Computed values

Calculations on a lone V ad-atom on Ti(0001) with GGA-PBEsol (remark: the program warned about an electronic state) yield a shortest interatomic distance to Ti at the equilibrium adsorption site (lowest in energy) of 2.46 angstrom, a had at the global-minimum site (zero at the clean surface's outermost atom) of 1.74 angstrom and an absolute Hirshfeld spin moment of the adatom at its most stable site of 2.33 μB.